First-principles data

crystal & space group & case & method & remark & 300 K lattice-scattering resistivity in the basal plane [micro-ohm cm] & phonon-limited resistivity along the c axis at 300 K [micro-ohm cm] & electron-phonon coupling parameter & electron mean free path at 300 K [nm] \\
\hline
ScPdIn$_{5}$ & P4/mmm, no. 123 & - & DFT-r2SCAN & - & 13.87 & 30.46 & 0.407 & 9.036 \\
Sc$_{2}$AlO & P6$_{3}$/mmc, no. 194 & - & DFT-r2SCAN & - & 18.09 & 59.20 & 0.300 & 7.806 \\
Pt3Au & P4/mmm & - & DFT-r2SCAN & - & 13.37 & 16.47 & 0.549 & 6.108 \\
Ti$_{3}$VC$_{2}$Sn$_{2}$ & P3m1, no. 156 & - & DFT-r2SCAN & - & 17.13 & 73.17 & 0.375 & 6.429 \\
PdIn & R$\bar{3}$m, no. 166 & - & DFT-PBEsol & - & 11.33 & 5.875 & 0.332 & 13.30 \\
TiWIr$_{6}$ & P4/mmm, no. 123 & - & DFT-r2SCAN & - & 8.764 & 9.120 & 0.229 & 17.47 \\
BaAuSiGe$_{2}$ & I4mm, no. 107 & - & DFT-r2SCAN & - & 14.99 & 69.33 & 0.425 & 9.825 \\
ordered Ba$_{0.5}$Ca$_{0.5}$PtN & P$\bar{4}$m2, no. 115 & - & DFT-r2SCAN & doubtful & 3.906 & 130.8 & 0.110 & 29.68 \\
Ti$_{6}$Sn$_{2}$O & P$\bar{3}$m1, no. 164 & - & DFT-PBEsol & doubtful & 215.9 & 81.33 & 0.777 & 1.397 \\
TiVAl$_{2}$ & P4/mmm, no. 123 & - & DFT-r2SCAN & - & 17.68 & 17.61 & 0.323 & 6.971 \\
ScAu$_{5}$ & P$\bar{6}$2m, no. 189 & - & DFT-r2SCAN & - & 27.46 & 16.48 & 0.546 & 6.333 \\
ordered W$_{0.5}$Mo$_{0.5}$ & R3, no. 146 & - & DFT-r2SCAN & - & 16.58 & 16.52 & 0.303 & 9.033 \\
Y$_{3}$RuNi$_{2}$ & P4/mmm, no. 123 & - & DFT-r2SCAN & - & 14.07 & 7.862 & 0.180 & 13.00 \\
ZrRh2Ga & I4/mmm & - & DFT-r2SCAN & - & 81.66 & 7.227 & 0.294 & 11.06 \\
TaTiCN & R3m, no. 160 & - & DFT-r2SCAN & - & 15.10 & 27.71 & 0.637 & 4.789 \\
ordered Ta$_{0.5}$Nb$_{0.5}$N & P$\bar{6}$, no. 174 & - & DFT-r2SCAN & - & 16.11 & 14.90 & 0.123 & 28.64 \\
LaAuAl$_{3}$ & I4mm, no. 107 & - & DFT-r2SCAN & - & 13.74 & 16.13 & 0.222 & 16.78 \\
VMo & P4/nmm & 2 + 2 superlattice & DFT-r2SCAN & - & 6.827 & 7.401 & 0.336 & 9.793 \\
AgLaSn & P4/nmm, no. 129 & - & DFT-r2SCAN & doubtful & 54.77 & 112.2 & 0.223 & 7.325 \\
Ta$_{4}$GaSi & I422, no. 97 & at the lattice parameters of Zr$_{4}$GaSi & DFT-PBEsol & - & 173.0 & 54.95 & 0.751 & 1.897 \\
Sc$_{3}$HfZn$_{4}$ & P4/mmm, no. 123 & - & DFT-r2SCAN & - & 29.30 & 56.24 & 0.290 & 4.697 \\
PtRh3 & P4/mmm & on the lattice of PtAu3 & DFT-PBEsol & - & 16.65 & 20.49 & 0.667 & 2.963 \\
Mo$_{2}$SnC & P$\bar{6}$m2, no. 187 & at the lattice parameters of Mo$_{2}$GaC & DFT-r2SCAN & - & 26.76 & 43.23 & 1.067 & 2.587 \\
ScPd$_{2}$Mg$_{2}$ & P$\bar{3}$m1, no. 164 & - & DFT-r2SCAN & - & 14.89 & 14.28 & 0.323 & 8.975 \\
Sc$_{2}$AuCuGe$_{2}$ & P3m1, no. 156 & - & DFT-PBEsol & doubtful & 34.83 & 98.92 & 0.097 & 25.19 \\
RhPt$_{2}$Zn$_{3}$ & P4/mmm, no. 123 & - & DFT-r2SCAN & - & 4.429 & 5.124 & 0.121 & 41.42 \\
YPdZnGe$_{2}$ & I$\bar{4}$m2, no. 119 & - & DFT-r2SCAN & - & 18.53 & 23.15 & 0.312 & 11.63 \\
VTa2W3 & P4/mmm & - & DFT-r2SCAN & - & 8.201 & 10.87 & 0.507 & 8.744 \\
Mg$_{2}$TiCu & I4/mmm, no. 139 & at the lattice parameters of Mg$_{2}$ZrCu & DFT-PBEsol & - & 45.38 & 57.58 & 0.365 & 5.342 \\
ZnLaRu$_{2}$Ge$_{2}$ & P4mm, no. 99 & at the lattice parameters of MgLaRu$_{2}$Ge$_{2}$ & DFT-r2SCAN & - & 82.14 & 78.87 & 0.528 & 3.494 \\
BaCuAl2 & R-3m & - & DFT-r2SCAN & - & 23.52 & 66.37 & 0.669 & 6.180 \\
ZrCuSn & P$\bar{6}$m2, no. 187 & - & DFT-r2SCAN & doubtful & 151.7 & 105.7 & 0.497 & 4.773 \\